1. ZrCp(NMe2)3 adsorbed on α-quartz SiO2(0001) with 9.7 geminal silanols per nm², intact molecule, surface coverage 0.70 nm^-2: r²SCAN+rVV10 adsorbate net charge from Bader analysis 0.10 e, adsorption-induced vacuum level shift -0.59 eV
2. adsorbed AlH(N(CH3)3) on Ru(0001): rev-vdW-DF2 q_ads (Bader) 1.33 e, ΔΦ upon adsorption (1 adsorbate per 1.02 nm²) -2.25 eV, wavenumber of the stiffest harmonic adsorbate mode 3042 cm^-1
3. Si(CH3)2(OC(CH3)(CHC(CH3)(O)))* on Mo(110): rev-vdW-DF2 q_ads (Bader) -1.58 e, ΔΦ upon adsorption (1 adsorbate per 1.75 nm²) -0.70 eV, wavenumber of the stiffest harmonic adsorbate mode 3037 cm^-1
4. SiH3(NMe2) adsorbed on chlorinated monoclinic HfO2(-111), with 2.3 terminal Cl and 6.9 bridging Cl per nm², coverage 0.76 per nm², intact: r²SCAN+rVV10 adsorbate net charge from Bader analysis 0.02 e, adsorption-induced vacuum level shift -0.14 eV
5. IrH(CO)2* on Ir(111): rev-vdW-DF2 q_ads (Bader) 0.06 e, ΔΦ upon adsorption (1 adsorbate per 1.03 nm²) -0.14 eV, wavenumber of the stiffest harmonic adsorbate mode 2038 cm^-1
6. atomic F adsorbed on Si(100)-(2×1), with one F on each dimer atom, surface coverage 0.85 /nm²: r²SCAN+rVV10 (remark: a bond of the surface opens; some Bader basins are ill defined) adsorbate net charge from Bader analysis -0.88 e
7. adsorbed PCl3 on amorphous Al2O3 at an OH coverage of 7.2 groups per nm², intact molecule, surface coverage 0.90 nm^-2: r²SCAN+rVV10 (remark: one small patch, and a learned potential made the glass; the surface is metastable, as it has a lower form; at best metastable, as a reacted form is lower in r2SCAN+rVV10) adsorbate net charge from Bader analysis -0.04 e, adsorption-induced vacuum level shift 0.23 eV
8. AlMe2(OiPr) adsorbed on bare C54-TiSi2(001), intact molecule, surface coverage 0.64 nm^-2: r²SCAN+rVV10 (remark: the thin slab distorts; the surface is metastable, as it has a lower form; a bond of the surface opens) adsorbate net charge from Bader analysis -0.10 e, work function change upon adsorption -0.36 eV
9. CHF3 adsorbed on bare TiN(100), coverage 0.86 per nm², intact: r²SCAN+rVV10 (remark: the program warned about an electronic state) adsorbate net charge from Bader analysis -0.05 e, work function change upon adsorption -0.05 eV
10. aniline adsorbed on hydroxylated wurtzite ZnO(10-10), with 3.0 terminal OH, 3.0 bridging OH and 3.0 H2O per nm², coverage 0.75 per nm², intact: r²SCAN+rVV10 adsorbate net charge from Bader analysis 0.06 e, adsorption-induced vacuum level shift -0.05 eV
11. NH3 on NH-precovered Rh(111) (6.0 NH/nm²), surface cell area 1.01 nm²: rev-vdW-DF2 q_ads (Bader) 0.14 e, adsorption-induced work function change -0.54 eV, wavenumber of the stiffest harmonic adsorbate mode 3443 cm^-1
12. BC* on the Si-terminated RhSi(011) surface (MnP structure type, axes b < a < c): rev-vdW-DF2 q_ads (Bader) -1.72 e, ΔΦ upon adsorption (1 adsorbate per 1.58 nm²) 0.11 eV, wavenumber of the stiffest harmonic adsorbate mode 1494 cm^-1